amorphous In-Ga-Zn oxide (In:Ga:Zn = 1:1:4), O atom (neighbours Ga at 1.96 Å (which has 4 O), Zn at 1.97 Å (4 O), Zn at 2.14 Å (4 O), Zn at 2.14 Å (4 O); 1.78 Å from the defect) at an O vacancy (charge +2; the missing O was bonded to 1 Ga and 3 Zn; nearest metals Ga at 1.8 Å, Zn at 2.0 Å, Zn at 2.3 Å, Zn at 2.5 Å and Ga at 2.9 Å) by LAK with a full core hole on r2SCAN geometries (remark: such values missed their lab check; a learned potential made the glass) -> E$_{onset}$(with defect) − E$_{onset}$(without defect) for the same atom's O K-edge absorption 0.25 eV, shift of the intensity-weighted mean energy of the O K-edge absorption vs. the same atom with the defect absent -0.37 eV